Computed values

| crystal | space group | system | method | theoretical smallest direct gap [eV] |
|---|---|---|---|---|
| Ag2Bi2Se3S | Imm2 | - | LAK | 0.335 |
| CdZnS2 | P-4m2 | -1.5% uniaxial strain along [100] | HSE06@PBE | 2.301 |
| NaH | Fm-3m | - | GLLB-SC | 8.671 |
| Ga2AlSb3 | I-4m2 | - | r2SCAN | 0.821 |